When Li2BaSnO4 (space group I-42m) is calculated with rigid-ion Morse (force field), the lowest zone-center optical phonon frequency (negative if imaginary) is 127.8 cm⁻¹.
When TiV2Cr (space group P4/mmm) is calculated with HSE06, the lowest zone-center optical phonon frequency (negative if imaginary) is 109.7 cm⁻¹.
We ran r²SCAN on NaLaSrSSe₂ (space group #63) (in the unit cell of SrLaAgSSe₂) and found that its lowest zone-center optical phonon frequency (negative if imaginary) is 37.82 cm⁻¹.
We ran MACE-MPA-0 (machine-learned potential) on Sr6S5Se (space group C2/m) (+1.5% biaxial strain in the (001) plane) and found that its lowest zone-center optical phonon frequency (negative if imaginary) is 84.39 cm⁻¹.
We ran PET-OMat-S (machine-learned potential) on IrHfLiGe (space group #216) and found that its lowest zone-center optical phonon frequency (negative if imaginary) is 153.5 cm⁻¹.
When GaZn₂MgCa (space group #119) is calculated with PBEsol, the lowest zone-center optical phonon frequency (negative if imaginary) is 97.05 cm⁻¹.
When Zn₂Pb₃S₂Se₃ (space group #160) is calculated with r²SCAN, the lowest zone-center optical phonon frequency (negative if imaginary) is -31.43 cm⁻¹.
When Pb₄PdPt (space group #123) is calculated with HSE06, the lowest zone-center optical phonon frequency (negative if imaginary) is 34.05 cm⁻¹.
We ran HSE06 on Sn₃Si₂Ge (space group #44) (-1.5% (001) biaxial strain) and found that its lowest zone-center optical phonon frequency (negative if imaginary) is 64.06 cm⁻¹.
We ran PBEsol on ordered Mg₀.₇₅Zn₀.₂₅Se (space group #38) (-1% (010) biaxial strain) and found that its lowest zone-center optical phonon frequency (negative if imaginary) is 19.31 cm⁻¹, its direction-averaged optical dielectric constant is 5.064 and its directionally averaged long-wavelength refractive index is 2.250.
When InPdRuMg (space group #216) (-0.8% (111) biaxial strain) is calculated with r²SCAN, the lowest zone-center optical phonon frequency (negative if imaginary) is 158.6 cm⁻¹.
When In₂CuAgNi₂ (space group #156) (-2% (11-20) biaxial strain) is calculated with PBEsol, the lowest zone-center optical phonon frequency (negative if imaginary) is 71.36 cm⁻¹.